Simulation summary

Calculations on HfRh4Zn2Ga intermetallic in P4/mmm with PET-MAD-S 1.6 (machine-learned potential) yield a Hill-averaged shear modulus G_H of 80.16 GPa, a Hill Young's modulus E_H of 209.2 GPa, a second-order elastic constant C11 of 283.1 GPa, a second-order elastic constant C12 of 98.68 GPa, a second-order elastic constant C13 of 146.9 GPa and a second-order elastic constant C33 of 261.7 GPa.
Calculations on IBrCl2 in P-1 with LDA yield a Hill-averaged shear modulus G_H of 5.70 GPa, a Hill Young's modulus E_H of 15.16 GPa and a Poisson's ratio (Hill) of 0.331.
With PET-MAD-S 1.6+D3(BJ) (machine-learned potential), we obtain for In2TeS4 in C2/m a Hill-averaged shear modulus G_H of 12.59 GPa, a Hill Young's modulus E_H of 31.67 GPa and a Poisson's ratio (Hill) of 0.258.
With rVV10, we obtain for ZnSb2S in R3m a Hill-averaged shear modulus G_H of 15.40 GPa, a Hill Young's modulus E_H of 39.91 GPa, a second-order elastic constant C11 of 84.24 GPa, a second-order elastic constant C12 of 27.86 GPa and a second-order elastic constant C13 of 17.72 GPa.
Calculations on Fr2AuCl5 in P4/mmm with r²SCAN (remark: doubtful: it relaxed to a cell whose proportions differ from the given one's by over 8%) yield a Hill-averaged shear modulus G_H of 4.42 GPa, a Hill Young's modulus E_H of 11.67 GPa, a second-order elastic constant C11 of 26.07 GPa, a second-order elastic constant C12 of 2.13 GPa and a second-order elastic constant C13 of 4.37 GPa.
Calculations on bismuth oxytelluride in Fmmm with PET-OMAD-S (machine-learned potential) yield a Hill-averaged shear modulus G_H of 35.73 GPa, a Hill Young's modulus E_H of 93.03 GPa, a second-order elastic constant C11 of 151.4 GPa, a second-order elastic constant C12 of 73.04 GPa, a second-order elastic constant C13 of 44.27 GPa and a second-order elastic constant C33 of 102.7 GPa.
With PET-OMAD-S (machine-learned potential), we obtain for barium platinum sulfide (BaPtS) in P6_3/mmc a Hill-averaged shear modulus G_H of 37.20 GPa, a Hill Young's modulus E_H of 96.61 GPa, a second-order elastic constant C11 of 153.4 GPa, a second-order elastic constant C12 of 79.07 GPa, a second-order elastic constant C13 of 38.42 GPa and a second-order elastic constant C33 of 118.5 GPa.
With GGA-PBEsol, we obtain for BaCa5Si2O2 in Imm2 a Hill-averaged shear modulus G_H of 29.52 GPa, a Hill Young's modulus E_H of 75.63 GPa, a max. Γ phonon freq. (computed cell) of 396.9 cm⁻¹, an energy of mixing ΔE_mix (reference states: Ca3SiO and Ba3SiO, both in space group Imma) of 57.91 meV/atom, a Poisson's ratio (Hill) of 0.281 and a polycrystalline P-wave velocity of 5.489 km/s.
Calculations on MnCo5As in P4/mmm with MACE-MPA-0 (machine-learned potential) yield a Hill-averaged shear modulus G_H of 67.16 GPa, a Hill Young's modulus E_H of 175.6 GPa, a second-order elastic constant C11 of 211.1 GPa, a second-order elastic constant C12 of 102.5 GPa, a second-order elastic constant C13 of 137.1 GPa and a second-order elastic constant C33 of 194.4 GPa.
Calculations on Ba2Zn intermetallic in I4/mcm with PET-MAD-S 1.6 (machine-learned potential) yield a Hill-averaged shear modulus G_H of 8.97 GPa, a Hill Young's modulus E_H of 22.76 GPa, a second-order elastic constant C11 of 30.99 GPa, a second-order elastic constant C12 of 10.62 GPa, a second-order elastic constant C13 of 7.83 GPa and a second-order elastic constant C33 of 33.01 GPa.
With PET-OMAD-S (machine-learned potential), we obtain for magnesium calcium oxide (MgCaO2) in Pmmn a Hill-averaged shear modulus G_H of 90.69 GPa, a Hill Young's modulus E_H of 219.8 GPa, a Poisson's ratio (Hill) of 0.212, a polycrystalline P-wave velocity of 8.435 km/s, a polycrystalline shear wave velocity of 5.101 km/s and a Debye characteristic temperature from elastic data of 744.2 K.
With GGA-PBEsol, we obtain for La2AgPt5Al4 intermetallic in Cmmm a Hill-averaged shear modulus G_H of 73.40 GPa, a Hill Young's modulus E_H of 188.8 GPa, a max. Γ phonon freq. (computed cell) of 394.5 cm⁻¹, an energy of mixing ΔE_mix (reference states: LaAg3Al2 and LaPt3Al2, both in space group P6/mmm) of 11.01 meV/atom, a Poisson's ratio (Hill) of 0.286 and a polycrystalline P-wave velocity of 4.676 km/s.